DFT results

[r²SCAN] Al4BeB2O10 (P21/c, no. 14): volume = 8 Å³/atom
[r²SCAN] Al3LiON3H (C2/m, no. 12): density = 2.73 g/cm³, energy above competing phases = 38 meV/atom, cohesive energy = 5.20 eV/atom